Simulation summary

When gaseous AlCl3(py) (name: trichloro(pyridine)aluminium) is calculated with ωB97M-V//ωB97X-D3(BJ), the Cl 3p character of the vertically ionized orbital is 100 % and the rms radius of the hole orbital for vertical ionization is 2.3 angstrom.
When gaseous TiHCl3 (name: trichlorohydridotitanium) is calculated with ωB97M-V//ωB97X-D3(BJ), the Cl 3p character of the vertically ionized orbital is 100 % and the rms radius of the hole orbital for vertical ionization is 2.4 angstrom.